DFT results

When an H atom (neighbours Ga at 1.68 Å (which has 4 O), Ga at 2.00 Å (4 O); nearest O at 2.48 and 2.52 Å) at an O vacancy holding one H (charge 0; as H on metal; the missing O was bonded to 3 Ga; nearest metals Ga at 1.8 Å, Ga at 2.0 Å, Ga at 2.6 Å, Ga at 2.7 Å and Ga at 3.0 Å) in amorphous Ga2O3 is calculated with HSE06 on r2SCAN geometries (remark: a learned potential made the glass; it may ionize in a larger cell; this form is never the stable one in HSE06), the s contribution to the local spin moment in the PAW sphere is 0.002 electrons.

We ran RPBE on rescaled r2SCAN geometries on a freestanding nanowire (growth direction [111], diameter 1.65 nm) of W (Im-3m, no. 229) (37-atom repeat unit) (remark: this method missed its lab check on elements' work functions) and found that its work function Φ is 4.48 eV.

We ran rev-vdW-DF2//r2SCAN+rVV10 on HfBr4 adsorbed on amorphous Si3N4 with 4.3 NH2 and 4.3 NH per nm² (coverage 0.86 per nm², reacted: split into HfBr3 (on N) and Br (on Si), 1 Br-Hf bond opened) (remark: not checked against measurements; one small patch, and a learned potential made the glass; the surface is metastable, as it has a lower form; other products may be lower) and found that its E_ads for reactive adsorption from the gas phase (negative if exothermic) is -2.10 eV.

When La on Zr's site in monoclinic ZrO2 (P21/c) (charge +1, spin 1, about C1 symmetry, nucleus: La with 7 O at 2.32 to 2.42 Å, part of the defect, 2.35 Å from the atom with the most spin) is calculated with PBEsol on HSE06 geometries (remark: a lower, rearranged state exists), the ∫(ρ↑ − ρ↓) dV over the atom's Voronoi cell is 0.044 electrons.

When K on Al's site in wurtzite AlN (P63mc) (charge -2, no free-carrier scattering, 1e20 defects/cm³, averaged over directions) is calculated with HSE06 (partly with r2SCAN force constants) + T-matrix and Boltzmann transport (remark: the same calculation in r2SCAN missed its lab check on dopants that give free carriers; the defect's scattering is probably a little low), the lattice thermal conductivity at 300 K with defect scattering from force-constant changes only is 130 W/m·K.

When GaMe3 adsorbed on Si(100)-(2×1), with one OH and one H on each dimer, and every OH on the same side of the row (molecular adsorption, coverage 0.85 nm⁻²) is calculated with ωB97M-V//r2SCAN+rVV10 (remark: not checked against measurements), the adsorption energy (negative if bound) is -0.93 eV.

We ran PBE0-D3(BJ)/SMD//B3LYP-D4 on the SiF2O(SiH2O) ring + HF2⁻ reaction (aqueous, Si-O cleavage at SiF2-O, strained SiO2 cluster model) (3 added explicit waters, c(etchant) = 1 mol/L, along the associative path) (remark: this method missed its lab check; the change with temperature is unreliable) and found that its log10(k_Eyring/s⁻¹) per bond at 80 °C with 1 mol/L etchant is 6.4.

When the reaction 1/2 O2(g) → O(surface) on initially bare RuAl(110), after adsorbing 12.0 O per nm² (1.00 nm² cell) is calculated with rev-vdW-DF2//r2SCAN+rVV10 (remark: r2SCAN+rVV10 missed its lab check; a rebuilt layer, which a real surface needn't reach; r2SCAN+rVV10's magnetism here may be an artefact; this coverage is unstable against its neighbours, or a lower structure was missed), the integral reaction energy at this coverage, averaged from zero coverage is -3.57 eV and the avg. reaction energy, initial coverage 8.0 nm⁻², final coverage as stated is -3.36 eV.